Simulation summary

Calculations on an adlayer of PF3 on Si-terminated CoSi2(111) (1.12 nm² cell) with r²SCAN+rVV10//rev-vdW-DF2 (remark: not checked against measurements; at best metastable in rev-vdW-DF2) yield a mean adsorption energy per adsorbate (negative if bound) (5.4 per nm²) of -1.03 eV. With DD-PBE0 on r²SCAN+rVV10 geometries, we obtain for the perovskite polymorph of SrTiO₃ (Cc phase, epitaxially strained in the (110) plane to match SrIrO₃) (remark: not checked against measurements; its symmetry isn't settled) a calculated band gap of 3.4 eV. Calculations on NiAl (CsCl-type) Σ9[11̄0](221) STGB with Ni on Al sites (solute coverage 1.35 atoms/nm²) with RPBE (remark: not checked against measurements; a lower structure may exist) yield a segregation energy from the same sort of site in bulk NiAl (negative if bound) (most stable site) of -0.25 eV. Calculations on the gas-phase silylation SiHCl3 + SiHCl3 → SiHCl2SiCl3 + HCl with ωB97M-V//ωB97X-D3(BJ) (remark: not checked against measurements) yield an activation enthalpy at 298 K (from separated reactants, singlet path) of 280.7 kJ/mol. Calculations on the gas-phase abstraction Pt(MeCp)(CH3)3 + NH2 → Pt(cyclo[C(CH2)CHCHCHCH])(CH3)3 + NH3 with transition-state theory with Eckart tunneling on PBE0-D3(BJ)//ωB97X-D3(BJ) (remark: not checked against measurements) yield a log10 of the rate constant in cm³ molecule⁻¹ s⁻¹ (100 °C, high-pressure limit) of -14.5, a log10 of the rate constant in cm³ molecule⁻¹ s⁻¹ (200 °C, high-pressure limit) of -14.4, a log10 of the rate constant in cm³ molecule⁻¹ s⁻¹ (300 °C, high-pressure limit) of -14.2 and a log10 of the rate constant in cm³ molecule⁻¹ s⁻¹ (400 °C, high-pressure limit) of -14.1. Calculations on the dissociation of adsorbed SiH₃OCH₃ into adsorbed CH₃O and SiH₃ on the Si-terminated TaSi₂(101̄2) surface with harmonic transition-state theory on optB88-vdW//rev-vdW-DF2 (remark: the same calculation in rev-vdW-DF2 missed its lab check on barriers) yield a log10 of the forward rate constant in s⁻¹ (200 °C) of 9.6, a log10 of the forward rate constant in s⁻¹ (300 °C) of 10.1, a log10 of the forward rate constant in s⁻¹ (400 °C) of 10.4, a log10 of the backward rate constant in s⁻¹ (300 °C, per site at unit coverages) of 6.8 and a log10 of the reaction probability per collision from the gas (300 °C) of 0.0. With HSE06, we obtain for the V_Si–Hᵢ pair in Si-I (charge -1, spin 1, about C3v symmetry, nucleus: H with 1 Si at 1.48 Å, part of the defect, 2.72 Å from the atom with the most spin) (remark: the ground state is unsure) a principal ¹H hyperfine value (smallest in size) of -0.47 MHz, a principal ¹H hyperfine value (middle in size) of -1.79 MHz and a principal ¹H hyperfine value (largest in size) of -1.79 MHz. With RPBE//r²SCAN+rVV10, we obtain for the removal of one surface atom as PCl3(g) on initially clean InP(110) after adsorption of 16.3 Cl atoms per nm² (1.47 nm² surface cell) (remark: not checked against measurements; a rebuilt layer, which a real surface needn't reach; an upper bound) a removal energy (at the easiest site found, with any ligands taken from the surface) of -0.31 eV. With rev-vdW-DF2 on r²SCAN+rVV10 geometries, we obtain for the reaction Si-H + H2S → Si-SH + H2 of one molecule with one Si-H bond in hydrogenated amorphous silicon nitride (a-SiN:H, 20 at.% H, Si₄₄N₆₂H₂₆ supercell) (for the bond with the lowest-energy transition state found) (remark: barely checked against measurements; the glass is a bond-switching model; probably about 0.2 eV too low, to judge by coupled cluster on molecules) an activation barrier (from the molecule's lowest state beside the bond) of 1.85 eV. Calculations on a Ga atom (bonded to 4 O; 3.68 Å from the defect) at an O vacancy holding one H (charge -1; as H on metal; the missing O was bonded to 3 In; nearest metals In at 1.4 Å, In at 2.1 Å, In at 2.3 Å, Zn at 2.9 Å and Zn at 3.3 Å) in In-Ga-Zn oxide (amorphous, 4:2:3 metal atomic ratio) with r2SCAN (remark: such values missed their lab check; a learned potential made the glass; it may ionize in a larger cell; metals trap two of the electrons, and in HSE06 such forms are almost never as stable as charge +1; the sign means little, as η is near 1) yield a quadrupole coupling C_Q of ⁷¹Ga of 15.8 MHz and a field-gradient asymmetry η of 0.94. Calculations on dissociative electron attachment to gas-phase WF₂Cl₃ yielding F⁻ and WFCl₃ with CCSD(T)//ωB97X-D3(BJ) (remark: not checked against measurements) yield a thermochemical threshold energy at 0 K of 1.22 eV. With PBEsol ΔSCF on r²SCAN+rVV10 geometries, we obtain for a surface Mo atom (bonded to 10 Mo, and to F and C of the adsorbate; level with the adsorbate-free surface's top heavy atom) beside intact adsorbed hexafluorobutadiene on bare (110)-oriented molybdenum surface (coverage 0.89 × 10¹⁴ cm⁻²) (remark: its lab check passed, but had no case like this; at best metastable, as a reacted form is lower) a core-level Mo 3d5/2 binding energy (from the Fermi level, calibrated to one measured line) of 227.82 eV and a core-level Mo 3d5/2 binding-energy shift (relative to the substrate's own line) of -0.08 eV.